DFT results

rutile GeO2 in P42/mnm, N on O's site, in its lowest form at each charge by HSE06 (remark: not checked against measurements) -> E_f(strained) − E_f(unstrained) for q = -1 at E_F = E_VBM, hydrostatic ΔV/V_0 = -1.5% 69 meV, E_f(strained) − E_f(unstrained) for q = -1 at E_F = E_VBM, hydrostatic ΔV/V_0 = +1.5% -68 meV, formation energy at -2% (001) biaxial strain relative to the unstrained crystal, charge state -1, Fermi level at the valence band maximum 127 meV, formation energy at +2% (001) biaxial strain relative to the unstrained crystal, charge state -1, Fermi level at the valence band maximum -114 meV, formation energy relative to the unstrained crystal at -1% strain under [100] uniaxial stress, charge -1, Fermi energy at the valence band edge 23 meV, formation energy relative to the unstrained crystal at +1% strain under [100] uniaxial stress, charge -1, Fermi energy at the valence band edge -11 meV
4H-silicon carbide, complex of the C vacancy and a P-on-C substitution, ground-state configuration in each charge state by HSE06 (remark: not checked against measurements) -> E_f(strained) − E_f(unstrained) for q = -1 at E_F = E_VBM, hydrostatic ΔV/V_0 = -1.5% 220 meV, E_f(strained) − E_f(unstrained) for q = -1 at E_F = E_VBM, hydrostatic ΔV/V_0 = +1.5% -224 meV, formation energy at -2% (001) biaxial strain relative to the unstrained crystal, charge state -1, Fermi level at the valence band maximum 186 meV, formation energy at +2% (001) biaxial strain relative to the unstrained crystal, charge state -1, Fermi level at the valence band maximum -460 meV, strain-induced shift in formation energy for the lowest-energy defect orientation, uniaxial stress along [100], -1% strain, q = -1, E_F = E_VBM -85 meV, strain-induced shift in formation energy for the lowest-energy defect orientation, uniaxial stress along [100], +1% strain, q = -1, E_F = E_VBM -230 meV
α-quartz silica in P3₂21, no. 154, complex of the Si vacancy and a F-on-O substitution, ground-state configuration in each charge state by HSE06 (remark: not checked against measurements) -> E_f(strained) − E_f(unstrained) for q = +1 at E_F = E_VBM, hydrostatic ΔV/V_0 = -1.5% -30 meV, E_f(strained) − E_f(unstrained) for q = +1 at E_F = E_VBM, hydrostatic ΔV/V_0 = +1.5% 38 meV, formation energy at -2% (001) biaxial strain relative to the unstrained crystal, charge state +1, Fermi level at the valence band maximum -132 meV, strain-induced shift in formation energy for the lowest-energy defect orientation, uniaxial stress along [100], -1% strain, q = +1, E_F = E_VBM -117 meV, strain-induced shift in formation energy for the lowest-energy defect orientation, uniaxial stress along [100], +1% strain, q = +1, E_F = E_VBM -22 meV
baddeleyite-type hafnium oxide, Mn-on-Hf substitution, ground-state configuration in each charge state by HSE06 (remark: the supercell may bias an open shell's anisotropy; not checked against measurements) -> formation energy change ΔE_form of the defect in charge state 0 for a -1.5% hydrostatic change in cell volume -106 meV, formation energy change ΔE_form of the defect in charge state 0 for a +1.5% hydrostatic change in cell volume 111 meV, ΔE_form (-2% biaxial strain, (001) plane, q = 0) -398 meV, ΔE_form (+2% biaxial strain, (001) plane, q = 0) 315 meV, change in defect formation energy at -1% strain under uniaxial stress along [100], charge state 0 -31 meV, change in defect formation energy at +1% strain under uniaxial stress along [100], charge state 0 34 meV
diamond cubic silicon in Fd3̄m, no. 227, complex of C in an interstitial position and substitutional Ga, ground-state configuration in each charge state by HSE06 -> E_f(strained) − E_f(unstrained) for q = -1 at E_F = E_VBM, hydrostatic ΔV/V_0 = -1.5% 93 meV, E_f(strained) − E_f(unstrained) for q = -1 at E_F = E_VBM, hydrostatic ΔV/V_0 = +1.5% -95 meV, formation energy relative to the unstrained crystal at -2% biaxial strain in the (001) plane, most stable orientation, defect charge -1, Fermi energy at the valence band edge -331 meV, formation energy relative to the unstrained crystal at +2% biaxial strain in the (001) plane, most stable orientation, defect charge -1, Fermi energy at the valence band edge -531 meV, strain-induced shift in formation energy for the lowest-energy defect orientation, uniaxial stress along [110], -1% strain, q = -1, E_F = E_VBM -187 meV, strain-induced shift in formation energy for the lowest-energy defect orientation, uniaxial stress along [110], +1% strain, q = -1, E_F = E_VBM -159 meV
zincblende SiGe, C in an interstitial position, ordered alloy, lowest-energy configuration for each charge state by HSE06 (remark: not checked against measurements) -> E_f(strained) − E_f(unstrained) for q = -1 at E_F = E_VBM, hydrostatic ΔV/V_0 = -1.5% 67 meV, E_f(strained) − E_f(unstrained) for q = -1 at E_F = E_VBM, hydrostatic ΔV/V_0 = +1.5% -67 meV, formation energy relative to the unstrained crystal at -2% biaxial strain in the (001) plane, most stable orientation, defect charge -1, Fermi energy at the valence band edge -384 meV, formation energy relative to the unstrained crystal at +2% biaxial strain in the (001) plane, most stable orientation, defect charge -1, Fermi energy at the valence band edge -490 meV, strain-induced shift in formation energy for the lowest-energy defect orientation, uniaxial stress along [110], -1% strain, q = -1, E_F = E_VBM -188 meV, strain-induced shift in formation energy for the lowest-energy defect orientation, uniaxial stress along [110], +1% strain, q = -1, E_F = E_VBM -120 meV
L12 Al3Sc in Pm-3m, Mo on Sc's site by PBEsol (remark: not checked against measurements) -> formation energy change ΔE_form for a -1.5% hydrostatic change in cell volume -86 meV, formation energy change ΔE_form for a +1.5% hydrostatic change in cell volume 84 meV, strain-induced change in formation energy, (001) biaxial strain of -2% -203 meV, strain-induced change in formation energy, (001) biaxial strain of +2% 152 meV, strain-induced shift in formation energy, uniaxial stress along [100], ε = -1% -40 meV, strain-induced shift in formation energy, uniaxial stress along [100], ε = +1% 32 meV
BN in F-43m, C on N's site next to a vacancy of N, in its lowest form at each charge by HSE06 (remark: not checked against measurements) -> E_f(strained) − E_f(unstrained) for q = +1 at E_F = E_VBM, hydrostatic ΔV/V_0 = -1.5% 134 meV, E_f(strained) − E_f(unstrained) for q = +1 at E_F = E_VBM, hydrostatic ΔV/V_0 = +1.5% -141 meV, formation energy relative to the unstrained crystal at -2% biaxial strain in the (001) plane, most stable orientation, defect charge +1, Fermi energy at the valence band edge 253 meV, formation energy relative to the unstrained crystal at +2% biaxial strain in the (001) plane, most stable orientation, defect charge +1, Fermi energy at the valence band edge -188 meV, strain-induced shift in formation energy for the lowest-energy defect orientation, uniaxial stress along [110], -1% strain, q = +1, E_F = E_VBM 82 meV, strain-induced shift in formation energy for the lowest-energy defect orientation, uniaxial stress along [110], +1% strain, q = +1, E_F = E_VBM -43 meV
bixbyite indium oxide, complex of the In vacancy and a F-on-O substitution, ground-state configuration in each charge state by HSE06 (remark: not checked against measurements) -> E_f(strained) − E_f(unstrained) for q = -2 at E_F = E_VBM, hydrostatic ΔV/V_0 = -1.5% 107 meV, E_f(strained) − E_f(unstrained) for q = -2 at E_F = E_VBM, hydrostatic ΔV/V_0 = +1.5% -124 meV, formation energy relative to the unstrained crystal at -2% biaxial strain in the (001) plane, most stable orientation, defect charge -2, Fermi energy at the valence band edge -19 meV, formation energy relative to the unstrained crystal at +2% biaxial strain in the (001) plane, most stable orientation, defect charge -2, Fermi energy at the valence band edge -304 meV, strain-induced shift in formation energy for the lowest-energy defect orientation, uniaxial stress along [110], -1% strain, q = -2, E_F = E_VBM -27 meV, strain-induced shift in formation energy for the lowest-energy defect orientation, uniaxial stress along [110], +1% strain, q = -2, E_F = E_VBM -67 meV
Nb in Im-3m, Ge on Nb's site by PBEsol (remark: this method makes the host too soft in shear; this method missed its lab check) -> formation energy change ΔE_form for a -1.5% hydrostatic change in cell volume -63 meV, formation energy change ΔE_form for a +1.5% hydrostatic change in cell volume 59 meV, strain-induced change in formation energy, (110) biaxial strain of -2% -49 meV, strain-induced change in formation energy, (110) biaxial strain of +2% 46 meV, strain-induced shift in formation energy, uniaxial stress along [100], ε = -1% -17 meV, strain-induced shift in formation energy, uniaxial stress along [100], ε = +1% 8 meV
W in Im-3m, Sb on W's site by PBEsol (remark: this method missed its lab check) -> formation energy change ΔE_form for a -1.5% hydrostatic change in cell volume 100 meV, formation energy change ΔE_form for a +1.5% hydrostatic change in cell volume -103 meV, strain-induced change in formation energy, (110) biaxial strain of -2% 134 meV, strain-induced change in formation energy, (110) biaxial strain of +2% -185 meV, strain-induced shift in formation energy, uniaxial stress along [100], ε = -1% 20 meV, strain-induced shift in formation energy, uniaxial stress along [100], ε = +1% -40 meV
wurtzite gallium nitride, Cr-on-Ga substitution, ground-state configuration in each charge state by HSE06 (remark: not checked against measurements) -> E_f(strained) − E_f(unstrained) for q = +1 at E_F = E_VBM, hydrostatic ΔV/V_0 = -1.5% -15 meV, E_f(strained) − E_f(unstrained) for q = +1 at E_F = E_VBM, hydrostatic ΔV/V_0 = +1.5% 14 meV, formation energy at -2% (001) biaxial strain relative to the unstrained crystal, charge state +1, Fermi level at the valence band maximum 42 meV, formation energy at +2% (001) biaxial strain relative to the unstrained crystal, charge state +1, Fermi level at the valence band maximum 84 meV, strain-induced shift in formation energy for the lowest-energy defect orientation, uniaxial stress along [100], -1% strain, q = +1, E_F = E_VBM 44 meV, strain-induced shift in formation energy for the lowest-energy defect orientation, uniaxial stress along [100], +1% strain, q = +1, E_F = E_VBM 28 meV
sapphire (alumina), complex of the O self-interstitial and a Cl-on-O substitution, ground-state configuration in each charge state by HSE06 (remark: not checked against measurements) -> E_f(strained) − E_f(unstrained) for q = +1 at E_F = E_VBM, hydrostatic ΔV/V_0 = -1.5% 522 meV, E_f(strained) − E_f(unstrained) for q = +1 at E_F = E_VBM, hydrostatic ΔV/V_0 = +1.5% -510 meV, formation energy at -2% (001) biaxial strain relative to the unstrained crystal, charge state +1, Fermi level at the valence band maximum 1257 meV, formation energy at +2% (001) biaxial strain relative to the unstrained crystal, charge state +1, Fermi level at the valence band maximum -981 meV, strain-induced shift in formation energy for the lowest-energy defect orientation, uniaxial stress along [100], -1% strain, q = +1, E_F = E_VBM 152 meV, strain-induced shift in formation energy for the lowest-energy defect orientation, uniaxial stress along [100], +1% strain, q = +1, E_F = E_VBM -250 meV
cubic diamond (carbon), substitutional Mg, ground-state configuration in each charge state by HSE06 -> E_f(strained) − E_f(unstrained) for q = -2 at E_F = E_VBM, hydrostatic ΔV/V_0 = -1.5% 496 meV, E_f(strained) − E_f(unstrained) for q = -2 at E_F = E_VBM, hydrostatic ΔV/V_0 = +1.5% -489 meV, formation energy relative to the unstrained crystal at -2% biaxial strain in the (001) plane, most stable orientation, defect charge -2, Fermi energy at the valence band edge 850 meV, formation energy relative to the unstrained crystal at +2% biaxial strain in the (001) plane, most stable orientation, defect charge -2, Fermi energy at the valence band edge -1675 meV, strain-induced shift in formation energy for the lowest-energy defect orientation, uniaxial stress along [110], -1% strain, q = -2, E_F = E_VBM 176 meV, strain-induced shift in formation energy for the lowest-energy defect orientation, uniaxial stress along [110], +1% strain, q = -2, E_F = E_VBM -417 meV
alpha-molybdenum disilicide in I4/mmm, no. 139, In-on-Si substitution by PBEsol (remark: not checked against measurements) -> formation energy change ΔE_form for a -1.5% hydrostatic change in cell volume 179 meV, formation energy change ΔE_form for a +1.5% hydrostatic change in cell volume -173 meV, strain-induced change in formation energy, (001) biaxial strain of -2% 250 meV, strain-induced change in formation energy, (001) biaxial strain of +2% -218 meV, strain-induced shift in formation energy, uniaxial stress along [100], ε = -1% 40 meV, strain-induced shift in formation energy, uniaxial stress along [100], ε = +1% -46 meV
zircon-type ZrSiO₄, complex of H in an interstitial position and H in an interstitial position, ground-state configuration in each charge state by HSE06 (remark: not checked against measurements) -> formation energy change ΔE_form of the defect in charge state 0 for a -1.5% hydrostatic change in cell volume 74 meV, formation energy change ΔE_form of the defect in charge state 0 for a +1.5% hydrostatic change in cell volume -77 meV, ΔE_form (-2% biaxial strain, (001) plane, q = 0) 209 meV, ΔE_form (+2% biaxial strain, (001) plane, q = 0) -226 meV, change in defect formation energy at -1% strain under uniaxial stress along [100] for charge state 0, most favorable orientation 49 meV, change in defect formation energy at +1% strain under uniaxial stress along [100] for charge state 0, most favorable orientation -56 meV
fluorite-type CoSi2 in Fm-3m, W on Co's site by PBEsol (remark: not checked against measurements) -> formation energy change ΔE_form for a -1.5% hydrostatic change in cell volume 191 meV, formation energy change ΔE_form for a +1.5% hydrostatic change in cell volume -185 meV, ΔE_f at -2% biaxial strain in the (001) plane, lowest-energy defect orientation -17 meV, ΔE_f at +2% biaxial strain in the (001) plane, lowest-energy defect orientation -558 meV, strain-induced shift in formation energy for the lowest-energy defect orientation, uniaxial stress along [100], -1% strain -93 meV, strain-induced shift in formation energy for the lowest-energy defect orientation, uniaxial stress along [100], +1% strain -92 meV
monoclinic gallium oxide, Pt-on-Ga substitution, ground-state configuration in each charge state by HSE06 (remark: not checked against measurements) -> E_f(strained) − E_f(unstrained) for q = +1 at E_F = E_VBM, hydrostatic ΔV/V_0 = -1.5% 46 meV, E_f(strained) − E_f(unstrained) for q = +1 at E_F = E_VBM, hydrostatic ΔV/V_0 = +1.5% -44 meV, formation energy at -2% (001) biaxial strain relative to the unstrained crystal, charge state +1, Fermi level at the valence band maximum 88 meV, formation energy at +2% (001) biaxial strain relative to the unstrained crystal, charge state +1, Fermi level at the valence band maximum 3 meV, formation energy relative to the unstrained crystal at -1% strain under [100] uniaxial stress, charge +1, Fermi energy at the valence band edge -1 meV, formation energy relative to the unstrained crystal at +1% strain under [100] uniaxial stress, charge +1, Fermi energy at the valence band edge 4 meV
beta-nickel monoaluminide, Ti-on-Ni substitution by PBEsol (remark: not checked against measurements) -> formation energy change ΔE_form for a -1.5% hydrostatic change in cell volume 151 meV, formation energy change ΔE_form for a +1.5% hydrostatic change in cell volume -147 meV, strain-induced change in formation energy, (001) biaxial strain of -2% 54 meV, strain-induced change in formation energy, (001) biaxial strain of +2% -219 meV, strain-induced shift in formation energy, uniaxial stress along [100], ε = -1% 12 meV, strain-induced shift in formation energy, uniaxial stress along [100], ε = +1% -29 meV
fcc nickel, substitutional P by RPBE (remark: this method missed its lab check) -> formation energy change ΔE_form for a -1.5% hydrostatic change in cell volume -21 meV, formation energy change ΔE_form for a +1.5% hydrostatic change in cell volume 20 meV, strain-induced change in formation energy, (111) biaxial strain of -2% -55 meV, strain-induced change in formation energy, (111) biaxial strain of +2% 22 meV, strain-induced shift in formation energy, uniaxial stress along [100], ε = -1% -6 meV, strain-induced shift in formation energy, uniaxial stress along [100], ε = +1% 1 meV
zircon-type hafnium silicate, complex of the O vacancy and a P-on-Si substitution, ground-state configuration in each charge state by HSE06 (remark: not checked against measurements) -> E_f(strained) − E_f(unstrained) for q = +1 at E_F = E_VBM, hydrostatic ΔV/V_0 = -1.5% -88 meV, E_f(strained) − E_f(unstrained) for q = +1 at E_F = E_VBM, hydrostatic ΔV/V_0 = +1.5% 75 meV, formation energy at -2% (001) biaxial strain relative to the unstrained crystal, charge state +1, Fermi level at the valence band maximum -119 meV, formation energy at +2% (001) biaxial strain relative to the unstrained crystal, charge state +1, Fermi level at the valence band maximum 17 meV, strain-induced shift in formation energy for the lowest-energy defect orientation, uniaxial stress along [100], -1% strain, q = +1, E_F = E_VBM -30 meV, strain-induced shift in formation energy for the lowest-energy defect orientation, uniaxial stress along [100], +1% strain, q = +1, E_F = E_VBM -7 meV
InGaZnO₄ (IGZO) in P2/m, no. 10, complex of the Ga vacancy and a Hf-on-In substitution, cation-ordered supercell, global-minimum configuration found per charge state by HSE06 (remark: the supercell may bias an open shell's anisotropy; not checked against measurements) -> E_f(strained) − E_f(unstrained) for q = -1 at E_F = E_VBM, hydrostatic ΔV/V_0 = -1.5% 34 meV, E_f(strained) − E_f(unstrained) for q = -1 at E_F = E_VBM, hydrostatic ΔV/V_0 = +1.5% -67 meV, formation energy at -2% (001) biaxial strain relative to the unstrained crystal, charge state -1, Fermi level at the valence band maximum 203 meV, formation energy at +2% (001) biaxial strain relative to the unstrained crystal, charge state -1, Fermi level at the valence band maximum -303 meV, formation energy relative to the unstrained crystal at -1% strain under [100] uniaxial stress, charge -1, Fermi energy at the valence band edge 13 meV, formation energy relative to the unstrained crystal at +1% strain under [100] uniaxial stress, charge -1, Fermi energy at the valence band edge -18 meV
HfZrO₄ (HZO) in Pc, no. 7, Al-on-Hf substitution, ordered alloy, lowest-energy configuration for each charge state by HSE06 (remark: not checked against measurements) -> E_f(strained) − E_f(unstrained) for q = -1 at E_F = E_VBM, hydrostatic ΔV/V_0 = -1.5% -53 meV, E_f(strained) − E_f(unstrained) for q = -1 at E_F = E_VBM, hydrostatic ΔV/V_0 = +1.5% 38 meV, formation energy at +2% (001) biaxial strain relative to the unstrained crystal, charge state -1, Fermi level at the valence band maximum 2 meV, formation energy relative to the unstrained crystal at -1% strain under [100] uniaxial stress, charge -1, Fermi energy at the valence band edge -8 meV, formation energy relative to the unstrained crystal at +1% strain under [100] uniaxial stress, charge -1, Fermi energy at the valence band edge -10 meV
rocksalt titanium carbide, Co-on-Ti substitution by PBEsol (remark: not checked against measurements) -> formation energy change ΔE_form for a -1.5% hydrostatic change in cell volume -98 meV, formation energy change ΔE_form for a +1.5% hydrostatic change in cell volume 93 meV, strain-induced change in formation energy, (001) biaxial strain of -2% -223 meV, strain-induced change in formation energy, (001) biaxial strain of +2% 175 meV, strain-induced shift in formation energy, uniaxial stress along [100], ε = -1% -43 meV, strain-induced shift in formation energy, uniaxial stress along [100], ε = +1% 38 meV
MgO (magnesium oxide) in Fm3̄m, no. 225, complex of H in an interstitial position and a Na-on-Mg substitution, ground-state configuration in each charge state by HSE06 (remark: not checked against measurements) -> formation energy change ΔE_form of the defect in charge state 0 for a -1.5% hydrostatic change in cell volume 128 meV, formation energy change ΔE_form of the defect in charge state 0 for a +1.5% hydrostatic change in cell volume -128 meV, formation energy relative to the unstrained crystal at -2% biaxial strain in the (001) plane, most stable orientation, defect charge 0 220 meV, formation energy relative to the unstrained crystal at +2% biaxial strain in the (001) plane, most stable orientation, defect charge 0 -252 meV, change in defect formation energy at -1% strain under uniaxial stress along [110] for charge state 0, most favorable orientation 32 meV, change in defect formation energy at +1% strain under uniaxial stress along [110] for charge state 0, most favorable orientation -79 meV
wurtzite aluminum nitride, complex of a B-on-Al substitution and a B-on-Al substitution, ground-state configuration in each charge state by HSE06 (remark: not checked against measurements) -> E_f(strained) − E_f(unstrained) for q = +1 at E_F = E_VBM, hydrostatic ΔV/V_0 = -1.5% -297 meV, E_f(strained) − E_f(unstrained) for q = +1 at E_F = E_VBM, hydrostatic ΔV/V_0 = +1.5% 285 meV, formation energy at -2% (001) biaxial strain relative to the unstrained crystal, charge state +1, Fermi level at the valence band maximum -723 meV, formation energy at +2% (001) biaxial strain relative to the unstrained crystal, charge state +1, Fermi level at the valence band maximum 640 meV, strain-induced shift in formation energy for the lowest-energy defect orientation, uniaxial stress along [100], -1% strain, q = +1, E_F = E_VBM -191 meV, strain-induced shift in formation energy for the lowest-energy defect orientation, uniaxial stress along [100], +1% strain, q = +1, E_F = E_VBM 66 meV
rock-salt TiN in Fm-3m, H on N's site by PBEsol (remark: not checked against measurements) -> formation energy change ΔE_form for a -1.5% hydrostatic change in cell volume -14 meV, formation energy change ΔE_form for a +1.5% hydrostatic change in cell volume 6 meV, strain-induced change in formation energy, (001) biaxial strain of -2% -57 meV, strain-induced change in formation energy, (001) biaxial strain of +2% -10 meV, strain-induced shift in formation energy, uniaxial stress along [100], ε = -1% -7 meV, strain-induced shift in formation energy, uniaxial stress along [100], ε = +1% 2 meV
anatase (titanium dioxide), complex of H in an interstitial position and a N-on-O substitution, ground-state configuration in each charge state by HSE06 (remark: not checked against measurements) -> formation energy change ΔE_form of the defect in charge state 0 for a -1.5% hydrostatic change in cell volume 45 meV, formation energy change ΔE_form of the defect in charge state 0 for a +1.5% hydrostatic change in cell volume -46 meV, ΔE_form (-2% biaxial strain, (001) plane, q = 0) 60 meV, ΔE_form (+2% biaxial strain, (001) plane, q = 0) -84 meV, change in defect formation energy at -1% strain under uniaxial stress along [100] for charge state 0, most favorable orientation -3 meV, change in defect formation energy at +1% strain under uniaxial stress along [100] for charge state 0, most favorable orientation -34 meV
cubic scandium oxide in Ia3̄, no. 206, Sc vacancy, ground-state configuration in each charge state by HSE06 (remark: the supercell may bias an open shell's anisotropy; not checked against measurements) -> formation energy change ΔE_form of the defect in charge state 0 for a -1.5% hydrostatic change in cell volume 62 meV, formation energy change ΔE_form of the defect in charge state 0 for a +1.5% hydrostatic change in cell volume -78 meV, formation energy relative to the unstrained crystal at -2% biaxial strain in the (001) plane, most stable orientation, defect charge 0 -55 meV, formation energy relative to the unstrained crystal at +2% biaxial strain in the (001) plane, most stable orientation, defect charge 0 -270 meV, change in defect formation energy at -1% strain under uniaxial stress along [110] for charge state 0, most favorable orientation -84 meV, change in defect formation energy at +1% strain under uniaxial stress along [110] for charge state 0, most favorable orientation -82 meV
beta-silicon nitride, Ag in an interstitial position, ground-state configuration in each charge state by HSE06 (remark: the supercell may bias an open shell's anisotropy; not checked against measurements) -> formation energy change ΔE_form of the defect in charge state 0 for a -1.5% hydrostatic change in cell volume 120 meV, formation energy change ΔE_form of the defect in charge state 0 for a +1.5% hydrostatic change in cell volume -116 meV, ΔE_form (-2% biaxial strain, (001) plane, q = 0) 384 meV, ΔE_form (+2% biaxial strain, (001) plane, q = 0) -341 meV, change in defect formation energy at -1% strain under uniaxial stress along [100] for charge state 0, most favorable orientation 52 meV, change in defect formation energy at +1% strain under uniaxial stress along [100] for charge state 0, most favorable orientation -52 meV
wurtzite zinc oxide in P6₃mc, no. 186, zinc–oxygen divacancy, ground-state configuration in each charge state by HSE06 (remark: not checked against measurements) -> E_f(strained) − E_f(unstrained) for q = +2 at E_F = E_VBM, hydrostatic ΔV/V_0 = -1.5% 201 meV, E_f(strained) − E_f(unstrained) for q = +2 at E_F = E_VBM, hydrostatic ΔV/V_0 = +1.5% -221 meV, formation energy at +2% (001) biaxial strain relative to the unstrained crystal, charge state +2, Fermi level at the valence band maximum -460 meV, strain-induced shift in formation energy for the lowest-energy defect orientation, uniaxial stress along [100], -1% strain, q = +2, E_F = E_VBM 82 meV, strain-induced shift in formation energy for the lowest-energy defect orientation, uniaxial stress along [100], +1% strain, q = +2, E_F = E_VBM -30 meV
bromellite (beryllium oxide), Be vacancy, ground-state configuration in each charge state by HSE06 (remark: not checked against measurements) -> E_f(strained) − E_f(unstrained) for q = -2 at E_F = E_VBM, hydrostatic ΔV/V_0 = -1.5% 113 meV, E_f(strained) − E_f(unstrained) for q = -2 at E_F = E_VBM, hydrostatic ΔV/V_0 = +1.5% -118 meV, formation energy at -2% (001) biaxial strain relative to the unstrained crystal, charge state -2, Fermi level at the valence band maximum 212 meV, formation energy at +2% (001) biaxial strain relative to the unstrained crystal, charge state -2, Fermi level at the valence band maximum -499 meV, strain-induced shift in formation energy for the lowest-energy defect orientation, uniaxial stress along [100], -1% strain, q = -2, E_F = E_VBM 55 meV, strain-induced shift in formation energy for the lowest-energy defect orientation, uniaxial stress along [100], +1% strain, q = -2, E_F = E_VBM -95 meV